Computed values

Compound; Space group; Theory; Bulk modulus B_0 [GPa]
RuPt₃; P4/nmm, No. 129; r2SCAN; 286